Task: estimate the r2SCAN result for Mn2Co4Zn2C (I4/mmm).
Answer: L* value 79, CIELAB a* -2, b* value 4 and C* value in CIELAB color space 4

Task: estimate the r2SCAN result for AuZnIn$_{4}$ (P4/mmm).
Answer: L* value 93, CIELAB a* -2, b* value 3 and C* value in CIELAB color space 4

Task: estimate the r2SCAN result for BaGe (Cmcm).
Answer: L* value 70, CIELAB a* 1, b* value -4 and C* value in CIELAB color space 4

Task: estimate the r2SCAN result for Y$_{5}$Ru$_{3}$Ga$_{2}$ (I2$_{1}$3).
Answer: L* value 77, CIELAB a* 0.00, b* value -2 and C* value in CIELAB color space 2

Task: estimate the r2SCAN result for SrPtSn$_{2}$ (Cmcm).
Answer: L* value 73, CIELAB a* -2, b* value -2 and C* value in CIELAB color space 3

Task: estimate the r2SCAN result for CaGaGe (Imm2).
Answer: L* value 72, CIELAB a* 0.00, b* value -5 and C* value in CIELAB color space 5

Task: estimate the r2SCAN result for V$_{6}$PtGa (Pm$\bar{3}$).
Answer: L* value 84, CIELAB a* 0.00, b* value 3 and C* value in CIELAB color space 3

Task: estimate the r2SCAN result for CuAgSb (I4/mmm).
Answer: L* value 78, CIELAB a* 1, b* value 0.00 and C* value in CIELAB color space 1